According to r2SCAN on HSE06 geometries, a substitutional Cu atom in Si (charge 0, spin 1/2, about Cs symmetry, nucleus: Si with 4 Si at 2.34 to 2.36 Å, 2.34 Å from the atom with the most spin, mean of 2 alike) (remark: not the lowest state that a search found; not HSE06's ground state; may be spin-contaminated; sensitive to the k-mesh) has a spin density integrated over the atom's Voronoi cell of 0.032 electrons.